With DFT-HSE06, we obtain for the (10-10) surface of MnNi5 in P-62m (11.1 Å film) a magnetic moment per atom of 1.4 μB/atom. With HISS, we obtain for a (100) film of Ni5Ge (about 11 Å thick, with Pd for the outermost Ni) a magnetic moment per atom of 0.4 μB/atom. Calculations on CoIr₃ in #166 with MGGAC yield a magnetic moment per atom of 0.5 μB/atom. With DFT (LDA), we obtain for the (010) face of PtNp in #63 (20.6-Å-thick slab) a magnetic moment per atom of 2.0 μB/atom.